DFT results

Nb4NiGe (space group I422), (111) surface, no spin / r2SCAN / surface energy per unit area: 2.5 J/m2
wolframite-type indium tantalate / r²SCAN with independent particles and HSE06's gap, where absorption reaches 1 per μm (remark: by direct transitions alone, 0.21 eV above the indirect gap) / photon energy at α = 1 × 10⁴ cm⁻¹: 5.53 eV
simple cubic phosphorus / r²SCAN+rVV10 / G-modulus: 95 GPa / elastic modulus (E): 227 GPa [experiment: P (plastic crystal phase): shear modulus 1.8 GPa; P (white, I-43m): Young's modulus 4.61 GPa]
Hf2GaSb3 (space group P-4m2) / r2SCAN / mean atomic volume: 22 Å³ per atom
Mg2O3Zn (space group Immm) / r2SCAN / dω/dP of the highest-frequency Γ-point mode: 3.54 cm⁻¹ per GPa / −∂ln ω/∂ln V of the highest-frequency phonon at Γ: 1.23 / pressure coefficient of the highest-frequency Raman mode: 3.54 cm⁻¹ per GPa / γ_min for Γ-point modes with ω > 50 cm⁻¹: 1.22 / bulk modulus from hydrostatic compression: 175 GPa / frequency of the highest optical mode at q = 0 neglecting LO–TO splitting: 505 cm⁻¹
AlLa3O6 (space group Ia-3) / HSE06 / calculated electronic band gap: 2.5 eV
ordered CdSe0.5S0.5 (space group P3m1) / Boltzmann equation in r²SCAN / fractional contribution of intermode tunnelling to κph at room temperature from the phonon Boltzmann equation in r2SCAN: 0.71 % / maximum-to-minimum directional phonon thermal conductivity ratio at room temperature from the r²SCAN functional: 1 / minimum over directions of the r2SCAN lattice thermal conductivity (LTC) at room temperature: 8.04 W/mK / mode-averaged phonon linewidth normalized by frequency at room temperature with the r2SCAN meta-GGA: 2.0 % / directionally averaged lattice thermal conductivity κL at room temperature from the r2SCAN phonon BTE: 8.05 W/mK
Cd4ZnSe5 (space group R3m), (11-20) surface / r²SCAN+rVV10 / surface energy per unit area: 0.5 J/m2